Computed values

- ordered Mg0.5Cd0.5CN2 (R-3m), at the lattice parameters of MgZnC2N4: r2SCAN meta-GGA conduction-band effective mass 0.91 m0